Computed values

- LaScSe3 (space group Cmcm, no. 63): r2SCAN ΔEf -2.17 eV/atom
- molybdenum diboride (space group P-6m2, no. 187): r2SCAN ΔEf -0.41 eV/atom [lab value: MoB2 (hexagonal, P6/mmm): formation enthalpy -96.3 kJ/mol (298 K)]
- LiNiBi (space group F-43m, no. 216): r2SCAN ΔEf -0.16 eV/atom
- Ta2BCl2 (space group P-3m1): r2SCAN+rVV10 ΔEf -1.20 eV/atom